Simulation summary

r2SCAN meta-GGA predicts that NNi3Zn [Pm-3m] (spin-orbit: if heavy) has an ω_log (r2SCAN, with any SOC correction) of 15.1 meV, an intrinsic London penetration depth from r²SCAN, with any correction for spin-orbit coupling of 75 nm, an intrinsic coherence length ξ0 (r²SCAN, SOC-corrected where applicable) of 22 nm, a spread of the SC gap Δ(k) over the FS (r2SCAN, incl. any SOC correction) of 83 % and a λ⟨ω²⟩ (r2SCAN, with any SOC correction) of 490 meV².
r2SCAN meta-GGA gives Ga2InLi [P4/mmm] (spin-orbit: if heavy) an ω_log (r2SCAN, with any SOC correction) of 9.4 meV, an intrinsic London penetration depth from r²SCAN, with any correction for spin-orbit coupling of 28 nm, an intrinsic coherence length ξ0 (r²SCAN, SOC-corrected where applicable) of 198 nm, a spread of the SC gap Δ(k) over the FS (r2SCAN, incl. any SOC correction) of 36 % and a λ⟨ω²⟩ (r2SCAN, with any SOC correction) of 149 meV².